Calculated properties

When the gas-phase ion-pair formation e⁻ + TaF5(SMe2) → TaF4(SMe2)⁺ + F⁻ + e⁻ is calculated with PBE0-D3(BJ)//ωB97X-D3(BJ) (remark: not checked against measurements), the thermochemical threshold energy at 0 K is 9.16 eV.

We ran LC-ωPBE-D3(BJ)/SMD//B3LYP-D4 on aqueous-phase scission of the indium–antimony bond in InCl2(H2O)-SbH2 (a molecular model for InSb) by H3PO4 (3 extra explicit H2O, [etchant] = 1 M, incoming ligand coordinates to the metal first) (remark: this method missed its lab check; includes the metal's uptake of water; the metal may hold too few waters) and found that its Gibbs energy of the product complex relative to the separated reactants (25 °C) is 26.3 kJ/mol.

When a two-atom system of uncharged Ar and Lu in free space (most stable electronic state found, E = 0 for the dissociated atoms) is calculated with scalar-relativistic LDA (remark: not checked against measurements), the interaction energy (2.2 Å apart) is 1.240 eV, the interaction energy (2.4 Å apart) is 0.540 eV, the interaction energy (2.6 Å apart) is 0.219 eV, the interaction energy (2.8 Å apart) is 0.066 eV, the interaction energy (3 Å apart) is -0.009 eV and the interaction energy (3.25 Å apart) is -0.052 eV.

We ran PBEsol on rescaled r²SCAN geometries (VASP) on N substituting for Ge at an intrinsic stacking fault (ISF) on (111) in Ge (Fd-3m) (q = 0, including its carrier, as in heavily doped material) (remark: not checked against measurements) and found that its segregation energy (on the site nearest the fault plane, negative if bound) is -0.055 eV.